First-principles data

AuMg<sub>3</sub>Ca<sub>2</sub> (R-3m) by HSE12s (remark: doubtful) -> density of states within about 0.2 eV of the Fermi level 0.567 states/eV per atom
triiron aluminide (Fm-3m), +2% biaxial strain parallel to (001) by DFT (PBEsol) -> density of states within about 0.2 eV of the Fermi level 0.911 states/eV per atom, mean Fermi velocity 2.462 10⁵ m/s, spin polarisation near the Fermi level -37.13 %, largest spin moment on one atom 2.371 μB, energy relative to the unstrained cell 3.803 meV/atom, mean in-plane stress, positive in tension 2.955 GPa [expt.: unstrained Fe3Al (ordered bcc, Fm-3m): ordered moment 2.14 μB (for Fe, Fe site with eight Fe neighbours)]